First-principles data

| compound | symmetry | case | method | average DOS within approximately ±0.2 eV of the Fermi level [states/eV per atom] | average Fermi velocity [10⁵ m/s] |
|---|---|---|---|---|---|
| CPb2Si | Pmm2 | -1.2% uniaxial strain along [001] | LDA | 0.347 | 8.628 |